Simulation summary

formula & space group & system & functional & result \\
\hline
Mg2InN & R-3m & - & SevenNet-l3i5 (machine-learned potential) & volume 17.5 A^3/atom \\
La6As2PSb3 & C2/m & - & GAM & electronic DOS in a window of about ±0.4 eV centered on the Fermi energy 0.309 states/eV per atom; ΔH_mix relative to La2AsSb (R-3m) and La2PSb (R-3m) 1.730 meV per atom \\
SrPd2Au & R-3m & - & PBEsol & bulk elastic modulus 60 GPa \\
YRuAl & P-6m2 & - & r2SCAN & calculated energy gap 0.00 eV \\
CsK4CuO2Se & P4/mmm & uniaxially strained by +1.5% along [001], zero transverse strain & r2SCAN+D3(BJ)-ATM & lowest ω_opt(Γ) (< 0 if imaginary) 51.80 cm⁻¹; average ε∞ 3.196; directionally averaged long-wavelength refractive index 1.788 \\
KB3S5 & P1 & -1.2% uniaxial strain along [010] & PBEsol & total energy per atom referenced to zero strain 1.305 meV per atom; σ (uniaxial, tension positive) -1.438 GPa \\
CrNi4 & I4/m & - & MS-B86bl & volume 10.5 A^3/atom \\
La2ZrInO & P4/mmm & - & PBEsol & basal-plane ρλ 18.46 10⁻¹⁶ Ω m²; c-axis resistivity–mean free path product 11.53 10⁻¹⁶ Ω m²; νH 0.320; polycrystalline longitudinal sound velocity 4.232 km/s; transverse wave speed cT in a polycrystalline solid 2.178 km/s; ΘD (elastic) 256.0 K \\